crystal & symmetry & case & functional & remark & result \\
\hline
amorphous In-Ga-Zn oxide (In:Ga:Zn = 2:1:1) & - & O atom (bonded to 2 In and 1 Ga; 3.13 Å from the defect) at an O vacancy (charge 0; the missing O was bonded to 1 In and 2 Ga; nearest metals In at 1.5 Å, Ga at 1.7 Å, Ga at 2.8 Å, Zn at 3.2 Å and Zn at 3.3 Å) & LAK on r2SCAN geometries & such values missed their lab check; a learned potential made the glass & ¹⁷O NMR quadrupolar coupling parameter C_Q 5.45 MHz \\
amorphous InGaZnO₄ cooled from the melt at 3 K/ps & - & O atom (bonded to 2 In and 2 Zn; 2.86 Å from the defect) at an O vacancy (charge 0; the missing O was bonded to 3 In and 1 Zn; nearest metals Zn at 1.7 Å, In at 1.8 Å, In at 2.6 Å, In at 3.1 Å and In at 3.3 Å) & LAK on r2SCAN geometries & such values missed their lab check; a learned potential made the glass & ¹⁷O NMR quadrupolar coupling parameter C_Q 2.48 MHz \\
a-SiO₂ with a surface OH coverage of 4.1 per nm² & - & reaction O-H* + Ru(tmm)(CO)3 → O-Ru(CO)3(tmm·H)* (Ru(tmm)(CO)3 = tricarbonyl(trimethylenemethane)ruthenium) at a full inhibitor layer of (3-aminopropyl)triethoxysilane (bound by APTES + H* → SiC7H18NO2* + C2H6O; 1.4 per nm²), lateral cell area 1.45 nm², under 10 Pa of gas & transition-state theory on optB88-vdW//r2SCAN+rVV10 & not checked against measurements; an unconfirmed saddle; one patch of a glass that a learned potential made; the product can fall back, so it assumes a further step that takes 1 s; the slab has a lower form; with estimated vibrations & log10 of net reaction events per site per second at 150 °C, disregarding competing reactions -16.5; log10 of net reaction events per site per second at 250 °C, disregarding competing reactions -16.1; log10 of net reaction events per site per second at 350 °C, disregarding competing reactions -15.8 \\
amorphous Ga-Zn oxide (Ga:Zn = 5:1) & - & O atom (bonded to 3 Ga; 3.05 Å from the defect) (the higher in coupling of 2 such) at an O vacancy holding one H (charge +1; as H on metal; the missing O was bonded to 2 Ga and 2 Zn; nearest metals Ga at 1.9 Å, Zn at 2.0 Å, Zn at 2.3 Å, Ga at 2.4 Å and Ga at 3.2 Å) & HSE06 on r2SCAN geometries & such values missed their lab check; a learned potential made the glass & ¹⁷O NMR quadrupolar coupling parameter C_Q 5.96 MHz \\
gaseous Ga(allyl)3 & - & - & PBE0-D3(BJ) & - & shortest Ga-C distance, centre to ligand 1.981 angstrom; maximum Ga-C distance between the central atom and its ligands 3.869 angstrom; IAO partial charge of the central Ga atom 0.88 e; q_Bader(Ga), central atom 1.29 e \\
otherwise H-terminated Si(001)-(2×1) & - & reaction Si4H10(g) → Si2H5* + Si2H5* (dissociative adsorption) at the two atoms of one dimer (bare Si and bare Si), in-plane supercell area 2.36 nm² & rev-vdW-DF2//r2SCAN+rVV10 & r2SCAN+rVV10 missed its lab check on barriers; a lower path may exist & E_a from the adsorbed state 0.89 eV; apparent activation energy (TS relative to the separated reactants) 0.14 eV; reverse activation barrier E_a(rev) 2.80 eV; overall energy barrier (largest rise from any state to a later one) 0.89 eV \\
amorphous Al₂O₃ surface at a coverage of 7.2 OH per nm² & - & C atom (bonded to H and 2 C) of intact adsorbed acetylacetone (enol), coverage 0.90 × 10¹⁴ cm⁻² & PBEsol ΔSCF on r2SCAN+rVV10 geometries & not checked against measurements; one small patch, and a learned potential made the glass; the surface is metastable, as it has a lower form & C 1s XPS chemical shift vs. C bonded to H and 2 C in the free acetylacetone (Hacac) molecule 0.19 eV \\
Ta(CH3OH)(CH3O)2(NH2) adsorbed on N-terminated ε-TaN(10-11) & - & - & rev-vdW-DF2 & - & q_ads (Bader) -0.26 e; adsorption-induced work function change at a coverage of one adsorbate per 1.12 nm² -1.49 eV; harmonic ν_max of the adsorbate 3427 cm-1 \\
(100)-cut slab of B1-MgO (Fm-3m) with 7 cationic layers and vacuum on both sides & - & 3×3 cell, bare, doped with 1 Ca for Mg per 79 Å² cell, dopants in the second cation layer & r2SCAN on r2SCAN+rVV10 geometries & not checked against measurements & solution energy (taking up rock-salt CaO and giving off rock-salt MgO) 1.106 eV per Ca; doping-induced shift of the dopant-side vacuum level relative to the far-side vacuum level 0.03 eV \\
Ru(0001)-(1×1)-H with H in fcc sites & - & reaction HfCp(NMe2)3 → Hf(NMe2)3* + C5H5* (HfCp(NMe2)3 = (cyclopentadienyl)tris(dimethylamido)hafnium), in-plane cell area 1.01 nm² & r2SCAN+rVV10 & crowded by its periodic images & Bader charge of the reacting Ru atom at the transition state 0.26 e; Bader charge of the reacting Hf atom at the transition state 2.35 e \\
gas-phase reaction GaCl2(OiPr) → GaCl2(OH) + propene & - & - & r2SCAN-D4//PBE0-D3(BJ) & not checked against measurements & molar enthalpy of reaction, Δ_rH_m, at 298 K 65.4 kJ mol⁻¹ \\
a free-standing (001) film of 6 cation layers cut from monoclinic (P21/c) ZrO2 & - & bare & r2SCAN+rVV10 & not checked against measurements & layer-resolved ECoN averaged over both slab faces, cation layer 1 from the surface 4.8; layer-resolved ECoN averaged over both slab faces, cation layer 2 from the surface 6.2; layer-resolved ECoN averaged over both slab faces, cation layer 3 from the surface 6.5 \\
gaseous BCl(NH2) & - & name: amidochloroboron & binary-encounter-Bethe (BEB) theory on Hartree-Fock orbitals with an ωB97M-V threshold & not checked against measurements & total electron-impact ionization cross section at 10 eV 0.216 Å²; total electron-impact ionization cross section at 12 eV 0.452 Å²; total electron-impact ionization cross section at 15 eV 1.25 Å²; total electron-impact ionization cross section at 20 eV 2.86 Å²; total electron-impact ionization cross section at 30 eV 5.21 Å²; total electron-impact ionization cross section at 50 eV 7.12 Å² \\
polar o-phase (Pca21) Hf₀.₅Zr₀.₅O₂ (111) film with 5 layers of metal ions and vacuum on both sides & - & adsorbed NH₂⁻/H⁺ pairs at 1 per 45 Å² (anion on the positive face, cation on the negative), alternately stacked Hf and Zr planes, polar direction parallel to c & r2SCAN on r2SCAN+rVV10 geometries & not checked against measurements; sensitive to the arrangement of H & vacuum level offset ΔE_vac (positive polar face minus negative polar face) 0.21 eV \\
monoclinic hafnia & P2₁/c, monoclinic & K interstitial migration, path: the lowest for long-range travel along one line, charge +1 & HSE06 & a rival form or path lies close; not checked against measurements & volume of migration, defined as +∂E_m/∂p 8.4 Å3; slope of migration energy vs. tensile biaxial strain in the (001) plane -118 meV/%; strain sensitivity of the diffusion (migration) barrier, ∂E_m/∂ε, uniaxial stress along [100], tension positive -83 meV/% \\
W on the Hf sublattice at the 180° domain boundary on (010) in polar orthorhombic Hf₀.₅Zr₀.₅O₂ (Pca2_1, No. 29) & - & tetragonal displacement pattern kept, in-register polar layers, alternating cation planes normal to c, defect charge state +2, fractional position (0, 0, 0) in the nonpolar parent structure, one defect for every 53 Å² of wall & PBEsol on r2SCAN+rVV10 geometries & not checked against measurements; the wall slides freely from some places; uncorrected for its images' field, which can attract the wall & E_bind (defect–wall, positive when attractive) 0.561 eV \\